Calculated properties

PBEsol on HSE06 bands+SOC gives electrons in 2H-MoS2 (space group P63/mmc) (remark: The mobility isn't shown to be converged with the carriers' mesh of wavevectors) a conductivity effective mass m*a (300 K) of 0.47 m_e and a conductivity effective mass m*σ along c (T = 300 K) of 3.1 m_e.
r²SCAN predicts that CaNb4O11 (space group P6322) has a refractive index n⊥ for polarisation normal to c of 2.324 and a refractive index for polarisation parallel to the c-axis of 2.395.